First-principles data

Au on Si's site near the interface of pseudomorphic Si0.75Ge0.25 on Si(001), interface 1, 2.1 Å into Si0.75Ge0.25, 4×Si coordination / HISS (remark: one site in one model; shallow levels aren't counted) / thermodynamically stable charge state for E_F at the Si0.75Ge0.25 valence band maximum 1 e / thermodynamically stable charge state at E_F = E_CBM in Si0.75Ge0.25 -2 e